First-principles data

crystal, system, theory, remark, result
SiH(NMe2)3 adsorbed on bare AlN(10-10), molecularly adsorbed at 1.08 per nm², RPBE-D3//r2SCAN+rVV10, "not checked against measurements; at best metastable, as a reacted form is lower in r2SCAN+rVV10", adsorption energy (negative if bound) -2.34 eV
HCN adsorbate on the Al/Ir-terminated IrAl(110) facet, -, r2SCAN+rVV10//rev-vdW-DF2, the same calculation in rev-vdW-DF2 missed its lab check, "adsorption energy (negative if bound) -1.54 eV; formation energy (against CH4(g), NH3(g) and H2(g)) 2.04 eV"
O2 adsorbate on the N/Ti-terminated TiN(100) facet, -, r2SCAN+rVV10//rev-vdW-DF2, the same calculation in rev-vdW-DF2 missed its lab check, adsorption energy (negative if bound) -3.20 eV; formation energy (against H2O(g) and H2(g)) 1.77 eV
Ge(100)-(2×1) with one Cl on each dimer atom and adsorbed ClF3, molecularly adsorbed at 0.78 per nm², ωB97M-V//r2SCAN+rVV10, "not checked against measurements; at best metastable, as a reacted form is lower in r2SCAN+rVV10", adsorption energy (negative if bound) -0.37 eV
Al(N(CH3)2)(C2H5)2 on the Al-terminated Al3Ti(110) surface, -, RPBE//rev-vdW-DF2, "the same calculation in rev-vdW-DF2 missed its lab check; some starts fell apart, so it may be short-lived", "adsorption energy (negative if bound) -0.44 eV; formation energy (against Al(s), CH4(g), NH3(g) and H2(g)) 4.89 eV"
GeCl4 adsorbed on OH-terminated amorphous SiO2 (4.1 OH nm⁻²), molecularly adsorbed at 0.69 per nm², r2SCAN+rVV10, "this method missed its lab check; one small patch, and a learned potential made the glass; the surface is metastable, as it has a lower form", adsorption energy (negative if bound) -0.63 eV
"tBuNH2 adsorbed on hydroxylated anatase TiO2(001), with 4.7 terminal OH per nm²", molecularly adsorbed at 0.78 per nm², ωB97M-V//r2SCAN+rVV10, "not checked against measurements; the real surface's reconstruction is left out; at best metastable, as a reacted form is lower in r2SCAN+rVV10", adsorption energy (negative if bound) -1.21 eV
cyclo[C(CH2CH3)CH2CH2CHCHCH](ads) on Mo(321), -, r2SCAN+rVV10//rev-vdW-DF2, the same calculation in rev-vdW-DF2 missed its lab check, adsorption energy (negative if bound) -3.40 eV; formation energy (against CH4(g) and H2(g)) 5.24 eV
aniline on the clean W(110) surface, molecularly adsorbed at 0.88 per nm², vdW-DF2, the same calculation in r2SCAN+rVV10 missed its lab check, adsorption energy (negative if bound) -1.18 eV
"AlMe3 adsorbed on hydroxylated bixbyite Y2O3(111), with 3.1 bridging OH per nm²", molecularly adsorbed at 0.52 per nm², rev-vdW-DF2//r2SCAN+rVV10, "not checked against measurements; counts from the monomer, though the vapour can be largely dimers", adsorption energy (negative if bound) -2.38 eV
"atomic H adsorbed on fluorinated monoclinic ZrO2(-111), with 18.0 F per nm²", coverage of 0.75 nm⁻², rev-vdW-DF2//r2SCAN+rVV10, "not checked against measurements; the surface is metastable, as it has a lower form; a bond of the surface opens", adsorption energy (negative if bound) -1.23 eV; adsorption energy (against half a free H2 molecule) 1.20 eV
"Zr(NMe2)4 adsorbed on Si(100)-(2×1), with one F on each dimer atom", "coverage 0.85 per nm², intact", r2SCAN+rVV10, "not checked against measurements; at best metastable, as a reacted form is lower in r2SCAN+rVV10", adsorption energy (negative if bound) -1.53 eV
surface-bound HCHO on silicon-terminated C54-TiSi2(111), -, optB88-vdW//rev-vdW-DF2, the same calculation in rev-vdW-DF2 missed its lab check, "adsorption energy (negative if bound) -1.53 eV; formation energy (against CH4(g), H2O(g) and H2(g)) 0.73 eV"
acetic acid adsorbed on bare β-Si3N4(0001), molecularly adsorbed at 0.67 per nm², rev-vdW-DF2//r2SCAN+rVV10, "not checked against measurements; the surface is metastable, as it has a lower form; at best metastable, as a reacted form is lower in r2SCAN+rVV10", adsorption energy (negative if bound) -2.59 eV
"ZnEt2 adsorbed on GaN(0001), with NH2 on three in four of the top Ga atoms and NH3 on the rest", molecularly adsorbed at 0.95 per nm², rev-vdW-DF2//r2SCAN+rVV10, not checked against measurements; the slab has an unscreened polarization field, adsorption energy (negative if bound) -0.44 eV
cyclo[CH2CH2CH2CH2CH2](ads) on Ni(111), -, r2SCAN+rVV10//rev-vdW-DF2, the same calculation in rev-vdW-DF2 missed its lab check, adsorption energy (negative if bound) -0.64 eV; formation energy (against CH4(g) and H2(g)) 3.28 eV